Simulation summary

bare Mo(110), Mo atom (bonded to 10 C, and to 3 Mo of the surface) of intact adsorbed Mo(C6H6)2, coverage 0.89 per nm² / PBEsol ΔSCF on r2SCAN+rVV10 geometries (remark: not checked against measurements; partly dissociated, with a bond stretched by over 18%; at best metastable, as a reacted form is lower; less sure for a transition metal in a compound) / core-level Mo 3d5/2 binding-energy shift (relative to Mo bonded to 12 C in gaseous Mo(C6H6)2, after adding the adsorbate-free surface's work function): 0.18 eV